DFT results

Compound, Symmetry, Functional, Mean imaginary dielectric constant ε₂ due to interband transitions at wavelengths of 800 to 2500 nm
AcMgTlH, P4/nmm, DFT (r2SCAN), 18
hexagonal YCo₃Cu₂, #191, DFT (r2SCAN), 40
tetragonal Y₂AuGe₂, #127, DFT (r2SCAN), 20
tetragonal Sr₂Ag₃GaGe₄, #115, DFT (r2SCAN), 22
tetragonal TiNb₃Ir₄, #123, DFT (r2SCAN), 32
orthorhombic LuOsB₄, #55, DFT (r2SCAN), 21
orthorhombic TiV₂Mo₃B₄, #38, DFT (r2SCAN), 46
Ca2Zn2I, P63/mmc, r2SCAN+rVV10, 13
orthorhombic Ta₃Ru₄Zn, #47, DFT (r2SCAN), 26
monoclinic Pd₈Zn₂Al, #12, DFT (r2SCAN), 41
YRh6Si4, P-6m2, DFT (r2SCAN), 30
rhombohedral Zr₅C₃As₂, #166, DFT (r2SCAN), 11
tetragonal BaW₂P₂, #139, DFT (r2SCAN), 11
monoclinic Sc₈IrPd₂, #12, DFT (r2SCAN), 31
tetragonal TaRh₂Ir, #123, DFT (r2SCAN), 28
triclinic Cu₄Au₃Zn₂, #2, DFT (r2SCAN), 25
Chevrel phase ErMo₆S₈, -, DFT (r2SCAN), 2.9
Pd6Zn2Bi, C2/m, DFT (r2SCAN), 46
tetragonal ScTe, #129, r2SCAN+rVV10, 13
monoclinic Sc₂RuGeSi, #12, DFT (r2SCAN), 28
orthorhombic NiCu₃, #62, DFT (r2SCAN), 36
tetragonal Zr₂FeGe₂, #127, DFT (r2SCAN), 33
FeRhPt2, Cmmm, DFT (r2SCAN), 49
tetragonal ThNi₂Ge₂, #139, DFT (r2SCAN), 17